Computed values

r2SCAN+rVV10 predicts that a surface O atom (bonded to 3 Hf, and to Hf of the adsorbate; 1.2 Å below the adsorbate-free surface's top heavy atom) beside intact adsorbed Hf(OiPr)4 on hydroxylated m-HfO$_{2}$($\bar{1}$11) with terminal and bridging OH coverages of 2.3 and 2.3 nm⁻² (surface coverage 0.57 nm⁻²) has a shortest bond length O-Hf of 2.20 Å, a longest bond length O-Hf of 2.26 Å and a bond length O-Hf (to the adsorbate) of 2.23 Å.